First-principles data

An In atom (bonded to 5 O; 2.63 Å from the defect) at an O vacancy holding two H (charge +2; as one H on metal and a hydroxyl; the missing O was bonded to 3 In and 1 Zn; nearest metals In at 1.8 Å, Zn at 2.0 Å, In at 2.4 Å, In at 2.6 Å and Ga at 3.5 Å) in amorphous InGaZnO4 was studied in r2SCAN (remark: not checked against measurements; a learned potential made the glass; includes a lasting rearrangement of the glass; without the cell's charged background, about 0.2 eV higher per unit of positive charge; with the core hole its sign may differ), where its initial-state In 1s binding-energy shift (relative to its element's mean in the defect-free film) equals 0.59 eV and its initial-state In 1s binding-energy shift (relative to the same atom without the defect) equals 0.17 eV.